orthorhombic Mn₃C [Pnma, orthorhombic] | r²SCAN (remark: metallic, and in good metals electrons carry most of the heat) | Pugh's ductility index (B/G): 1.34 | v_l: 5.80 km/s | S-wave velocity V_S: 3.55 km/s | Debye-averaged speed of sound: 3.91 km/s | Debye temperature θ_D: 528 K | minimum lattice thermal conductivity: 1.5 W/m·K
tetragonal Ni₂Rh₂GeSi [P4mm, tetragonal] | r²SCAN (remark: metallic, and in good metals electrons carry most of the heat) | Pugh's ductility index (B/G): 3.18 | v_l: 5.80 km/s | S-wave velocity V_S: 2.73 km/s | Debye-averaged speed of sound: 3.07 km/s | Debye temperature θ_D: 394 K | minimum lattice thermal conductivity: 1.2 W/m·K
tetragonal La₅Ge₂Si [I4/mcm, tetragonal] | r²SCAN (remark: metallic, and in good metals electrons carry most of the heat) | Pugh's ductility index (B/G): 1.96 | v_l: 3.75 km/s | S-wave velocity V_S: 2.07 km/s | Debye-averaged speed of sound: 2.30 km/s | Debye temperature θ_D: 224 K | minimum lattice thermal conductivity: 0.47 W/m·K
Sr3Fe2IrO9 [P-3m1] | r2SCAN+U | Pugh's ductility index (B/G): 1.98 | v_l: 6.40 km/s | S-wave velocity V_S: 3.52 km/s | Debye-averaged speed of sound: 3.92 km/s | Debye temperature θ_D: 506 K | minimum lattice thermal conductivity: 1.4 W/m·K